Simulation summary

compound	space group	case	method	result
tetragonal Pt8Mg	I4/mmm	copper dopant on a platinum site (next to 1 Mg and 11 Pt), site fraction 1/24	DFT-r2SCAN	a-axis lattice constant 8.320 Å; c lattice constant 3.933 Å; average distance from the dopant site to its 12 nearest neighbors 2.756 Å; ΔV/V (per-atom volumes) -0.610 %
triclinic P2S7	P-1	neutral vacant phosphorus site (site 1 of 2), supercell of 36 atoms, under phosphorus-rich conditions	rVV10	energy of formation 1.8 eV
rhombohedral CaGe2P2	R-3m	neutral argon in an interstitial position, calculated in a cell of 35 atoms	DFT-HSE06	average DOS within approximately ±0.4 eV of the Fermi level 0.086 states/eV per atom
orthorhombic SnKH	Ama2	(100) surface, film thickness 9.3 Å	TASK	ionization energy 2.9 eV